Calculated properties

LuTlSe2 in #166 / PET-OMat-S (machine-learned potential) / mean atomic volume 28.5 Å3/atom
Mg2PdO3 in Immm / r2SCAN / mean atomic volume 10.1 Å3/atom
MgCd2HgTe4 in #156, P3m1 chemical order, 30% hetero-pairs / BEEF-vdW / mean atomic volume 36.9 Å3/atom
TaNb2N3 in #71, external pressure of 1.5 GPa / r2SCAN / mean atomic volume 10.7 Å3/atom